Computed values

compound	symmetry	system	functional	lattice constant a [Å]	lattice constant c [Å]	density [g/cm³]	mean distance to the nearest neighbour [Å]	shortest distance from Al to its first shell of neighbours [Å]	longest distance from Al to its first shell of neighbours [Å]
Pb2AlNbO6	P4/mmm	-1% biaxial strain in the (001) plane	PBE	3.944	7.962	8.448	2.102	1.972	1.973